beta-quartz SiO2; PBE (remark: doubtful: it includes the strain energy of another functional's geometry); relative energy vs. the C2221 polymorph 8.98 meV atom⁻¹